{"compound": "amorphous HfO2 with 6.7×10¹⁴ OH/cm²", "system": "reaction HfCl4 → HfCl3* + Cl* at a full inhibitor layer of benzenethiol (bound by PhSH + OH* → C6H5S* + H2O; 4.2 per nm²), 1.19 nm² slab cell, gas phase at 10 Pa", "method": "transition-state theory on HSE06-D3(BJ)//r²SCAN+rVV10", "remark": "not checked against measurements; one patch of a glass that a learned potential made; with estimated vibrations", "log10 of the rate constant from the adsorbed state in s⁻¹ at 250 °C": 3.2}
{"compound": "amorphous SiO2 with 4.1×10¹⁴ OH/cm²", "system": "reaction O-H* + HfCpCl3 → O-HfCl3* + CpH (HfCpCl3 = trichloro(cyclopentadienyl)hafnium) at a full inhibitor layer of (dimethylamino)trimethylsilane (bound by SiMe3(NMe2) + H* → SiC3H9* + C2H7N; 2.8 per nm²), less one molecule per cell,, 1.45 nm² slab cell, gas phase at 10 Pa", "method": "transition-state theory on HSE06-D3(BJ)//r²SCAN+rVV10", "remark": "not checked against measurements; one patch of a glass that a learned potential made; the slab has a lower form; with estimated vibrations", "log10 of the rate constant from the adsorbed state in s⁻¹ at 250 °C": -3.1}
{"compound": "bare (0001) face of ruthenium", "system": "reaction MoO2Cl2 → MoOCl2* + O* at a full inhibitor layer of acetic acid (bound by AcOH → C2H3O2* + ½ H2; 7.6 per nm²), 1.57 nm² slab cell, gas phase at 10 Pa", "method": "transition-state theory on optB88-vdW//r²SCAN+rVV10", "remark": "not checked against measurements; the adsorbed precursor is ionized, so this holds only at about one per cell; the inhibitors move aside, over an unknown barrier; with estimated vibrations", "log10 of the rate constant from the adsorbed state in s⁻¹ at 400 °C": -8.2}
{"compound": "amorphous Si3N4 with 4.3 NH2 and 4.3 NH per nm², carrying the product of Ru(chd)(CO)3 → Ru(chd)(CO)2* + CO", "system": "reaction Ru(chd)(CO)2* + H2 → Ru(chd)(CO)(H2)* + CO (with the co-reactant's H-H bond parted), 1.16 nm² cell, gas at 10 Pa", "method": "transition-state theory on ωB97M-V//r²SCAN+rVV10", "remark": "not checked against measurements; a lower path may exist; its edge-sharing tetrahedra may be unusually reactive; one patch of a glass that a learned potential made; the slab has a lower form; with estimated vibrations", "log10 of the rate constant from the adsorbed state in s⁻¹ at 250 °C": -3.7}
{"compound": "amorphous Al2O3 with 7.2 F per nm²", "system": "reaction F* + MoOCl4 → MoOFCl4* (bound by one of its O in the place of that F), 1.11 nm² cell, gas at 10 Pa", "method": "transition-state theory on ωB97M-V//r²SCAN+rVV10", "remark": "r2SCAN+rVV10 missed its lab check on sticking probabilities; includes a rearrangement of the surface; one patch of a glass that a learned potential made; the slab has a lower form; with estimated vibrations", "log10 of the rate constant from the adsorbed state in s⁻¹ at 250 °C": -1.6}
{"compound": "bare (110) face of tungsten", "system": "reaction [C4H7O]* + Hf(NEtMe)4 → NEtMe* + [C4H7O]Hf(NEtMe)3* (Hf(NEtMe)4 = tetrakis(ethylmethylamido)hafnium) at a full inhibitor layer of butanal (bound by butanal → C4H7O* + ½ H2; 4.0 per nm²), less one molecule per cell,, 1.48 nm² slab cell, gas phase at 10 Pa", "method": "transition-state theory on rev-vdW-DF2//r²SCAN+rVV10", "remark": "not checked against measurements; from a constrained structure, not a true saddle; with estimated vibrations", "log10 of the rate constant from the adsorbed state in s⁻¹ at 250 °C": -13.0}